1. rutile germanium(IV) oxide, Va_{Ge} defect, charge -2, spin 1, about Ci symmetry, nucleus: Ge with 6 O at 1.87 to 1.94 Å, 3.27 Å from the atom with the most spin, mean of 2 alike: HSE06 quadrupole coupling eQVzz/h of ⁷³Ge 17.6 MHz, field-gradient asymmetry η 0.76, net spin on the atom (in its Voronoi cell) -0.001 electrons, net p spin on the atom (in its PAW sphere) -0.001 electrons